DFT results

slab of Si(100)-(2×1) with each dimer atom capped by one H and HCl subsequently added at an areal density of 0.8 nm⁻², recoil ejection of H from the surface, H atom 0.49 Å below the topmost atom, with 1 H-Si bond to the surface, recoil along the outward surface normal, 1.18 nm² cell, 0 K by r2SCAN (remark: Bader's method divides the host's own bonds unreliably) → mean Bader charge of the Si bonded to it (before the kick) 0.60 e